Simulation summary

Ni5GeAs (P4/mmm, No. 123) | DFT-r2SCAN | calculated energy gap 0.00 eV
YFe2Al10 (Cmcm) | DFT-r2SCAN | bulk modulus 102 GPa
kesterite Cu2MgSnSe4 | r2SCANh | formation energy from the elements -0.66 eV/atom
InSb2Te (P-3m1), (0001) surface | r2SCAN+rVV10 | surface energy σ 0.15 J/m²
Cr2GaC (P63/mmc, No. 194) | r2SCAN, quasi-harmonic to first order | αV/3 at 300 K (r2SCAN) 10.0 ×10⁻⁶ K⁻¹ | linear thermal expansivity α averaged from 300 K to 1000 K using the r2SCAN meta-GGA 11.13 ×10⁻⁶ K⁻¹ | r2SCAN Grüneisen parameter γ at 300 K 1.48 | constant-volume thermal pressure coefficient at 300 K from the r2SCAN functional 4.20 MPa/K
Mg2Ge3O8 (C2/m, No. 12) | DFT-r2SCAN | shear modulus of elasticity 65 GPa | Young modulus 171 GPa
CrSb2S4Br (C2/m, No. 12), (001)-oriented surface | DFT-r2SCAN | surface energy σ 0.12 J/m²
Hf3Si2 (P4/mbm, No. 127) | DFT-r2SCAN | density ρ 10.95 g/cm³ | E_hull (compound itself excluded from the hull) -21 meV/atom | cohesive energy (E_coh) 6.53 eV/atom | total DOS at the Fermi energy 0.64 per eV per atom; vs experimental value: density 10.92 g/cm³ (U3Si2 type)
Zn3MnS4 (P3m1, No. 156) | r2SCAN, with HSE06's ε∞ | static relative permittivity 8.1
RbTbCdTe3 (Cmcm, No. 63), (041)-oriented surface | r2SCAN+rVV10 | surface energy σ 0.39 J/m²
Ti3SiO8 (I-42m) | DFT-r2SCAN | calculated energy gap 2.83 eV
SrLa2Bi2Mg3O12 (P1, No. 1) | r2SCANh | calculated energy gap 3.35 eV
3R-CaGe2 | DFT-r2SCAN | volume 23.9 Å^3/atom
Ag2MgSiS4 (Pc) | a fit to the RPA's screening (on r2SCAN's bands) | range-separation parameter 1.27 Å⁻¹
Ca2Rh3Ge (R-3m, No. 166) | linear response in r2SCAN | total EPC strength 0.39
SrSi2O5 (C2/c) | DFT-r2SCAN | bulk modulus 62 GPa
CdZnGe2As4 (I-4, No. 82), bands: hse06, direction: fastest, kelvin: 300, field: 100, length: 50, height: 0.2 | ensemble Monte Carlo (on r2SCAN's valleys corrected by HSE06, with an input set by hand) (remark: with an input chosen by hand) | electron peak velocity v_peak 1.72 10⁷ cm/s | field strength at which the electron drift velocity rises to 90% of its maximum 0.9 kV/cm | field strength at which the electron drift velocity vd peaks 1.3 kV/cm | percentage fall in electron velocity from its maximum on doubling the field 28 % | electron drift velocity vd at E = 100 kV/cm 0.44 10⁷ cm/s | average electron energy at 100 kV/cm 0.646 eV
Mg7Pt2Au2 (I4/mmm, No. 139) | DFT-r2SCAN | magnetization M 0.00 μB/atom
chalcopyrite CuBS2, temperature: 600, carriers: holes, doping: 19 | DFT-r2SCAN | best-to-worst-axis S²σ ratio at 600 K from AMSET, at the hole concentration that maximises the best-axis S²σ 1.8 | maximum p-type thermoelectric figure of merit at 600 K (assumed κL) 1.08 | valence-band deformation potential 0.8 eV | high-frequency dielectric constant used as input to AMSET 7.8 | DC dielectric constant specified in the AMSET settings 9.1 | effective POP energy 65 meV
Ti3GeO8 (C222, No. 21) | DFT-HSE06 | lattice thermal conductivity κa at 300 K (Boltzmann transport, HSE06 hybrid functional) 13.18 W m⁻¹ K⁻¹ | κL along b at 300 K (BTE, HSE06) 9.39 W m⁻¹ K⁻¹ | κL,c (300 K, BTE, HSE06) 13.10 W m⁻¹ K⁻¹ | phonon mean free path at which the normalized cumulative κL reaches 0.5 (BTE with HSE06, T = 300 K) 39.9 nm | κL,avg (300 K, isotopically pure, BTE, HSE06) 11.97 W m⁻¹ K⁻¹ | four-phonon scattering fraction for heat-carrying phonons at 300 K (BTE, HSE06) 6.1 %
double perovskite LiLa2RuO6 | DFT-r2SCAN | density ρ 6.52 g/cm³ | E_hull (compound itself excluded from the hull) -50 meV/atom | cohesive energy (E_coh) 5.98 eV/atom
Mg2SiSe4 (Pnma, No. 62) | Boltzmann equation in r2SCAN+rVV10 | wave-like tunneling fraction of the lattice thermal conductivity at 300 K from the Boltzmann transport equation with r2SCAN 7.00 % | r2SCAN Boltzmann-transport lattice thermal conductivity anisotropy (highest/lowest direction) at 300 K 1.97 | lattice thermal conductivity along the least conductive direction at 300 K (BTE, r2SCAN) 2.32 W m⁻¹ K⁻¹ | r2SCAN BTE mode-averaged phonon linewidth normalized by frequency at 300 K 1.80 % | r²SCAN+rVV10 κl,avg at T = 300 K 3.3 W m⁻¹ K⁻¹
stannite CuZn2InS4 (I-42m, No. 121) | r2SCAN+rVV10 | magnetization M 0.00 μB/atom
ZrTa4N (I4/mmm, No. 139) | DFT-r2SCAN | shear modulus of elasticity 84 GPa | Young modulus 223 GPa
CaSnCl4 (C2/m) | DFT-HSE06 | magnetization M 0.00 μB/atom
Cd3PI2Cl (Pm, No. 6), carriers: both | DFT-HSE06 | hole Fermi surface complexity factor (HSE06) 1.9 | assured p-type complexity factor at the HSE06 level 1.9 | minimum vertical separation between the two highest valence bands near the VBM (HSE06) 0.11 eV | average effective mass of the heavier carrier (HSE06) 0.693 mₑ
fergusonite YNbO4, temperature: 300, grain: 20 | Boltzmann equation in the hybrid HSE06 | mean phonon thermal conductivity at 300 K from Boltzmann transport with the HSE06 hybrid functional 4.71 W m⁻¹ K⁻¹ | lattice contribution to the thermal conductivity at 300 K, minimized over direction (Boltzmann equation, HSE06 hybrid functional) 3.73 W m⁻¹ K⁻¹ | HSE06 Boltzmann-transport lattice thermal conductivity anisotropy (highest/lowest direction) at 300 K 1.40 | average phonon broadening relative to mode frequency at 300 K from the BTE with the HSE06 hybrid functional 2.56 % | off-diagonal share of the lattice thermal conductivity at 300 K in an HSE06 BTE calculation 10.00 % | average lattice thermal conductivity at 300 K for a grain size of 20 nm (HSE06) 2.84 W m⁻¹ K⁻¹
Bi2CoFeO6 (R3, No. 146) | DFT-r2SCAN | magnetization M 0.00 μB/atom
Ba4LaO5 (I4, No. 79) | DFT-r2SCAN | bulk modulus 75 GPa
Rb2Au4Cd5 (Fmmm, No. 69) | DFT-r2SCAN | shear modulus of elasticity 10 GPa | Young modulus 27 GPa
rocksalt CaTe, temperature: 300 | DFT-r2SCAN | c-axis phonon thermal conductivity κph at T = 300 K (Boltzmann transport equation, r²SCAN meta-GGA) 10.03 W m⁻¹ K⁻¹
Cu2In2TeS3 (C2, No. 5), (30-1)-oriented surface | r2SCAN+rVV10 | surface energy σ 0.60 J/m²